Ir1 Si1 Te1 (P2_1/c, No. 14), (010)-oriented surface, 12.5 Å film by DFT-LDA → IP 5.14 eV